Computed values

formula	symmetry	system	functional	lattice energy in HSE06+TS [kJ/mol]
P4O8	C2/c	scheme: MBD, parts: molecules	HSE06+TS (on r2SCAN+D4's structures)	110.7